vdW-DF-cx predicts that Ni substituting for Cu in 2H-YCuO2 in P63/mmc (1 in 8) (remark: doubtful: it includes the strain energy of another functional's geometry) has a substitution energy E_sub of 0.8 eV.
HSE predicts that the (112̄0) face of BaMgAgGa in R3m (7.0 Å thick) (remark: doubtful: it includes the strain energy of another functional's geometry) has a surface energy of 0.6 J m⁻².
r²SCAN predicts that the (100) face of β-ZrSi (9.3 Å thick) has an average DOS within approximately ±0.2 eV of the Fermi level of 0.677 states/eV per atom.
r²SCAN predicts that the (100) face of PtAg₂ in P2/m (6.9 Å thick) has a mean nearest-neighbour distance of 2.783 angstrom, a film thickness (nucleus to nucleus) of 5.008 angstrom and a minimum interatomic distance of 2.690 angstrom.
DD-r²SCANH gives the neutral Sn vacancy (V_Sn) in HfSnO₄ in I4̄m2 (30-atom supercell) (remark: doubtful) a calculated maximum gap around the Fermi energy of 3.732 eV.
v2-sregTM gives the (010) face of Au₃InAl in P2₁/m (8.5 Å thick) a workfunction of 4.5 eV.
HSE predicts that Zr2VPdN in P4/mmm (remark: doubtful: the cells may be in different spin or electronic states, so their differences needn't come from the stated change) has an average DOS within approximately ±0.4 eV of the Fermi level of 0.577 states/eV per atom.
PET-MAD-S 1.6 (machine-learned potential) predicts that the (110) face of PbCO₂Cl in C2/m (16.6 Å thick) has a surface energy of 0.3 J m⁻².